Crystal, Symmetry, System, Theory, Remark, Result
In2Pb7, "P-31m, #162", on the lattice of In2Sn7, vdW-DF-cx, -, density of states N(E) averaged over approximately EF ± 0.2 eV 0.393 states/eV per atom
Ti4NbMo5, "P4/mmm, #123", -, PET-OMat-S (machine-learned potential), -, elastic stiffness constant C44 0.89 GPa; Voigt-Reuss-Hill Poisson ratio ν_VRH 0.475
AgCuAl3, "Imm2, #44", -, PET-OMat-S (machine-learned potential), -, formation energy per atom -0.04 eV atom⁻¹
Hf2ScN, "P6_3/mmc, #194", -, PBEsol, -, volumetric mass density 10.06 g/cc; mean NN distance 2.476 Å; a 3.194 Å; cell parameter along the c axis 15.54 Å; average distance from the Hf site to its 3 nearest neighbors 2.236 Å
ordered In0.875Ga0.125Se0.5S0.5, "P3m1, #156", +3% biaxial strain in the (0001) plane, r2SCAN+D3(BJ), -, (0001) out-of-plane strain -2.224 %
VF3, Pm-3m, spins parallel, HSE06, -, magnetization M 0.50 μ_B/atom
Ni6PtGe4, "P3m1, #156", -, BEEF-vdW, doubtful: it includes the strain energy of another functional's geometry, formation energy per atom -0.18 eV atom⁻¹
Hf3Rh2CoAl3, P-62m, -, SevenNet-0 (machine-learned potential), doubtful: it relaxed to a cell whose proportions differ from the given one's by over 8%, formation energy per atom -0.80 eV atom⁻¹